First-principles data

ωB97M-V//r2SCAN+rVV10 run on hydroxylated (101) surface of α-cristobalite SiO2, 4.9 OH nm⁻², all single silanols, reaction O-SiMe3* + Sn(NMe2)4 → O-Sn(NMe2)3* + SiMe3(NMe2) (inhibitor's displacement; following O-H* + SiMe3(NMe2) → O-SiMe3* + HNMe2; the grafted Si is bonded to one O of the surface), 1.63 nm² surface cell (remark: not checked against measurements; a lower path may exist) finished: barrier height referenced to the adsorbed state = 2.20 eV, energy of the transition state above the separated reactants = 0.95 eV, ΔE‡_rev (adsorbed products) = 1.12 eV
rev-vdW-DF2//r2SCAN+rVV10 run on OH-functionalized Si(100)-(2×1) with one OH/H pair on each dimer, identically oriented throughout the row, reaction O-H* + MgCp2 → O-Mg(C5H5)* + CpH (first ligand exchange), 1.18 nm² supercell (remark: r2SCAN+rVV10 missed its lab check on barriers; a higher saddle may lie on the way) finished: E_act (adsorbed reactants → TS) = 0.21 eV, ΔETS (vs. separated reactants) = -0.53 eV, ΔE‡_rev (adsorbed products → TS) = 0.40 eV, overall barrier for reaction and desorption, taken as the largest uphill energy difference from any earlier to any later state = 0.21 eV